Crystal & Symmetry & Functional & Remark & Result & observed \\
\hline
rhombohedral aluminium carbide & - & r2SCAN+rVV10 & - & hole mass in the heaviest direction 6.31 mₑ; holes' distance to the next band at their edge 0.00 eV; electrons' least distance to the next band, among the states near their edge 1.10 eV; holes' least distance to the next band, among the states near their edge 0.00 eV; limited density-of-states mass of the electrons 0.97 mₑ & - \\
RbBi$_{2}$F$_{7}$ & Cmm2, orthorhombic & DFT (PBE) & - & hole mass in the heaviest direction 3.63 mₑ; density-of-states mass of the holes 2.50 mₑ; holes' distance to the next band at their edge 0.80 eV; holes' least distance to the next band, among the states near their edge 0.39 eV; ratio of the heavier carrier's mean mass to the lighter one's 1.39; mean mass of the heavier carrier 1.33 mₑ & - \\
TlPb$_{2}$Nb$_{3}$O$_{10}$ & P3m1, trigonal & DFT (r2SCAN) & or more & hole mass in the heaviest direction 50 mₑ & - \\
In$_{3}$Te$_{4}$I & Cm, monoclinic & r2SCAN+rVV10 & - & hole mass in the heaviest direction 10.04 mₑ; holes' distance to the next band at their edge 1.20 eV; electrons' least distance to the next band, among the states near their edge 0.60 eV; holes' least distance to the next band, among the states near their edge 0.65 eV & - \\
orthorhombic zinc tin nitride & Pna2$_{1}$, orthorhombic & r2SCAN+rVV10 & - & hole mass in the heaviest direction 1.97 mₑ; holes' distance to the next band at their edge 0.04 eV; electrons' least distance to the next band, among the states near their edge 2.67 eV; holes' least distance to the next band, among the states near their edge 0.00 eV & - \\
rhombohedral cuprous iodide & R$\bar{3}$m, rhombohedral & DFT (r2SCAN) & - & hole mass in the heaviest direction 2.42 mₑ; holes' distance to the next band at their edge 0.00 eV; electrons' least distance to the next band, among the states near their edge 1.38 eV; holes' least distance to the next band, among the states near their edge 0.00 eV; mean electron mass within the layers in r2SCAN 0.30 mₑ & CuI (γ, F-43m): hole mass 1.4 m_e \\
YGaS2 & R-3m & r2SCAN+rVV10 & - & hole mass in the heaviest direction 0.34 mₑ; holes' distance to the next band at their edge 1.98 eV; electrons' least distance to the next band, among the states near their edge 0.64 eV; holes' least distance to the next band, among the states near their edge 1.88 eV & - \\
CaMg$_{5}$Sb$_{2}$As$_{2}$ & P$\bar{3}$m1, trigonal & r2SCAN+rVV10 & - & hole mass in the heaviest direction 2.04 mₑ; holes' distance to the next band at their edge 0.00 eV; electrons' least distance to the next band, among the states near their edge 0.05 eV; holes' least distance to the next band, among the states near their edge 0.00 eV; limited density-of-states mass of the electrons 1.57 mₑ & - \\
In$_{4}$N$_{2}$S$_{3}$ & C2/m, monoclinic & r2SCAN+rVV10 & - & hole mass in the heaviest direction 28.12 mₑ; holes' distance to the next band at their edge 0.29 eV; electrons' least distance to the next band, among the states near their edge 1.91 eV; holes' least distance to the next band, among the states near their edge 0.21 eV; limited density-of-states mass of the electrons 0.12 mₑ & - \\
CuZn4PS3 & P3m1 & DFT (r2SCAN) & or more & hole mass in the heaviest direction 50 mₑ & - \\
TlLaSe2 & R-3m & r2SCAN+rVV10 & - & hole mass in the heaviest direction 0.48 mₑ; holes' distance to the next band at their edge 1.06 eV; electrons' least distance to the next band, among the states near their edge 0.27 eV; holes' least distance to the next band, among the states near their edge 0.97 eV; distance from the electrons' edge to the other spin's 0.00 eV; distance from the holes' edge to the other spin's 0.00 eV & - \\
Na3As-type sodium antimonide & - & r2SCAN+rVV10 & - & hole mass in the heaviest direction 3.87 mₑ; holes' distance to the next band at their edge 0.00 eV; electrons' least distance to the next band, among the states near their edge 1.49 eV; holes' least distance to the next band, among the states near their edge 0.00 eV; distance from the electrons' edge to the other spin's 0.00 eV; distance from the holes' edge to the other spin's 0.00 eV & - \\
CaNb$_{2}$O$_{4}$ & Pbcm, orthorhombic & DFT (r2SCAN) & - & hole mass in the heaviest direction 0.98 mₑ; holes' distance to the next band at their edge 0.53 eV; electrons' least distance to the next band, among the states near their edge 0.05 eV; holes' least distance to the next band, among the states near their edge 0.32 eV & - \\
SrCd2Sb2 & P-3m1 & DFT (r2SCAN) & - & hole mass in the heaviest direction 0.50 mₑ; holes' distance to the next band at their edge 0.00 eV; electrons' least distance to the next band, among the states near their edge 0.67 eV; holes' least distance to the next band, among the states near their edge 0.00 eV; distance from the electrons' edge to the other spin's 0.00 eV; distance from the holes' edge to the other spin's 0.00 eV & - \\
LaAgTi$_{2}$O$_{6}$ & Fm$\bar{3}$m, cubic & DFT (r2SCAN) & - & hole mass in the heaviest direction 2.21 mₑ; holes' distance to the next band at their edge 0.22 eV; electrons' least distance to the next band, among the states near their edge 0.00 eV; holes' least distance to the next band, among the states near their edge 0.15 eV & - \\
calcium orthostannate & Pbam, orthorhombic & DFT (r2SCAN) & - & hole mass in the heaviest direction 4.16 mₑ; holes' distance to the next band at their edge 0.05 eV; electrons' least distance to the next band, among the states near their edge 1.30 eV; holes' least distance to the next band, among the states near their edge 0.00 eV & - \\
Mg2SnO4 & Cmmm & a calculation of effective masses (r2SCAN on HSE06's structure, without spin-orbit coupling) & or more & hole mass in the heaviest direction 50 mₑ & - \\
InBr & P4/nmm & DFT (r2SCAN) & - & hole mass in the heaviest direction 0.39 mₑ; holes' distance to the next band at their edge 0.00 eV; electrons' least distance to the next band, among the states near their edge 0.00 eV; holes' least distance to the next band, among the states near their edge 0.00 eV & - \\
calcium tungsten oxide & I4$_{1}$/a, tetragonal & DFT (r2SCAN) & - & hole mass in the heaviest direction 18.61 mₑ; holes' distance to the next band at their edge 0.00 eV; electrons' least distance to the next band, among the states near their edge 0.16 eV; holes' least distance to the next band, among the states near their edge 0.00 eV; distance from the electrons' edge to the other spin's 0.00 eV; distance from the holes' edge to the other spin's 0.00 eV & - \\
Bi$_{2}$S$_{2}$IBr & Pmm2, orthorhombic & r2SCAN+rVV10 & - & hole mass in the heaviest direction 1.55 mₑ; holes' distance to the next band at their edge 0.32 eV; electrons' least distance to the next band, among the states near their edge 0.00 eV; holes' least distance to the next band, among the states near their edge 0.12 eV; mean electron mass within the layers 0.15 mₑ & - \\
LiCu5Br6 & P3m1 & DFT (r2SCAN) & or more & hole mass in the heaviest direction 50 mₑ & - \\
Cs2Cd2IBr5 & I422 & r2SCAN+rVV10 & - & hole mass in the heaviest direction 2.76 mₑ; holes' distance to the next band at their edge 0.03 eV; electrons' least distance to the next band, among the states near their edge 3.74 eV; holes' least distance to the next band, among the states near their edge 0.00 eV; distance from the electrons' edge to the other spin's 0.00 eV; distance from the holes' edge to the other spin's 0.00 eV & - \\
calcium cyanamide & R$\bar{3}$m, rhombohedral & DFT (r2SCAN) & - & hole mass in the heaviest direction 1.722 mₑ; holes' distance to the next band at their edge 0.00 eV & - \\
3R-silver ferrite & - & r2SCAN+rVV10 & - & hole mass in the heaviest direction 1.77 mₑ; holes' distance to the next band at their edge 0.39 eV; electrons' least distance to the next band, among the states near their edge 0.11 eV; holes' least distance to the next band, among the states near their edge 0.00 eV & - \\
rock salt thallous bromide & - & r2SCAN+rVV10 & - & hole mass in the heaviest direction 0.42 mₑ; holes' distance to the next band at their edge 1.74 eV; electrons' least distance to the next band, among the states near their edge 2.09 eV; holes' least distance to the next band, among the states near their edge 1.64 eV; mean mass of the heavier carrier 0.42 mₑ; ratio of the heavier carrier's mean mass to the lighter one's 1.30 & TlBr (cubic, Pm-3m): hole mass 0.7 m_e (polaron) \\
Rb$_{4}$ZnSbCl$_{3}$ & Pmn2$_{1}$, orthorhombic & a calculation of effective masses (r2SCAN on HSE06's structure, without spin-orbit coupling) & or more & hole mass in the heaviest direction 50 mₑ & - \\
PTeI & P3m1, trigonal & DFT (r2SCAN) & - & hole mass in the heaviest direction 0.75 mₑ; holes' distance to the next band at their edge 0.92 eV; electrons' least distance to the next band, among the states near their edge 0.29 eV; holes' least distance to the next band, among the states near their edge 0.79 eV; mean hole mass within the layers in r2SCAN 0.39 mₑ & - \\
barium trisulfide & P$\bar{4}$2$_{1}$m, tetragonal & r2SCAN+rVV10 & - & hole mass in the heaviest direction 1.60 mₑ; holes' distance to the next band at their edge 0.00 eV; electrons' least distance to the next band, among the states near their edge 0.08 eV; holes' least distance to the next band, among the states near their edge 0.00 eV; distance from the electrons' edge to the other spin's 0.00 eV; distance from the holes' edge to the other spin's 0.00 eV & - \\
IrSbSe & Pca2$_{1}$, orthorhombic & DFT (r2SCAN) & - & hole mass in the heaviest direction 0.61 mₑ; holes' distance to the next band at their edge 0.41 eV; electrons' least distance to the next band, among the states near their edge 0.45 eV; holes' least distance to the next band, among the states near their edge 0.08 eV; mean mass of the heavier carrier 0.71 mₑ & - \\
KLaSn2O6 & Pmn21 & DFT (r2SCAN) & - & hole mass in the heaviest direction 4.12 mₑ; holes' distance to the next band at their edge 0.02 eV; electrons' least distance to the next band, among the states near their edge 2.47 eV; holes' least distance to the next band, among the states near their edge 0.00 eV; distance from the electrons' edge to the other spin's 0.00 eV; distance from the holes' edge to the other spin's 0.00 eV & - \\
AcCrS$_{3}$ & Imma, orthorhombic & r2SCAN+rVV10 & - & hole mass in the heaviest direction 2.52 mₑ; holes' distance to the next band at their edge 0.27 eV; electrons' least distance to the next band, among the states near their edge 0.23 eV; holes' least distance to the next band, among the states near their edge 0.18 eV & - \\
Mg13Zn5Te6O36 & P1 & DFT (r2SCAN) & - & hole mass in the heaviest direction 40.88 mₑ; holes' distance to the next band at their edge 0.19 eV; electrons' least distance to the next band, among the states near their edge 0.91 eV; holes' least distance to the next band, among the states near their edge 0.06 eV; distance from the electrons' edge to the other spin's 0.00 eV; distance from the holes' edge to the other spin's 0.00 eV & - \\